Computed values

Compound & Symmetry & System & Method & Remark & Heat of formation [eV/atom] \\
\hline
CaZn2S3 & C2/m & - & HSE06 & - & -1.17 \\
Hf$_{2}$PtSe$_{4}$Te$_{2}$ & Cm & - & MACE-MPA-0 (machine-learned potential) & doubtful: it includes the strain energy of another functional's geometry & -0.85 \\
PtCo3Si8 & Cmmm & - & r2SCAN & - & -0.43 \\
BaEr$_{2}$CuO$_{5}$ (Er-211) & Immm & - & r2SCAN & - & -2.90 \\
ZrIrSi & P$\bar{6}$2m & - & r²SCAN+SOC & - & -1.03 \\
K$_{2}$TaBr$_{6}$ & Fm$\bar{3}$m & - & PBEsol & - & -1.41 \\
Sc2In2AlN5 & R3m & R3m order with 12% unlike pairs & MACE-MPA-0 (machine-learned potential) & - & -0.87 \\
CaLa$_{2}$ZrO$_{6}$ & R3 & - & PBEsol & - & -3.46 \\